We ran r2SCAN+rVV10 on a free-standing rock-salt (Fm-3m) MgO(210) slab with 16 cation layers (2 adsorbed H2O per face in a 2×1 cell (39 Å²)) (remark: not checked against measurements) and found that its energy relative to the bulk rock salt (Fm-3m) phase and free H2O at 0 K is 51.3 meV per cation.